DFT results

At the r2SCAN meta-GGA level, Zr₃FeGa₃Ge₂ (P6̄2m) shows a mean Bader basin volume (Zr) of 15.1 Å³, a mean Bader basin volume (Fe) of 14.5 Å³, a mean Bader basin volume (Ga) of 16.0 Å³ and a mean Bader basin volume (Ge) of 22.3 Å³.

According to r²SCAN+rVV10, SrPb₂USe₆ (R3) has a mean Bader basin volume (Sr) of 19.8 Å³, a mean Bader basin volume (Pb) of 26.8 Å³, a mean Bader basin volume (U) of 19.0 Å³ and a mean Bader basin volume (Se) of 36.7 Å³.

According to r2SCAN meta-GGA, CoRu₃Al₄ (I4/mmm) has a mean Bader basin volume (Co) of 16.0 Å³, a mean Bader basin volume (Ru) of 22.3 Å³ and a mean Bader basin volume (Al) of 5.0 Å³.

According to r2SCAN meta-GGA, Nb₁₂IrIn₃ (Pmmm) has a mean Bader basin volume (Nb) of 17.2 Å³, a mean Bader basin volume (Ir) of 23.7 Å³ and a mean Bader basin volume (In) of 20.7 Å³.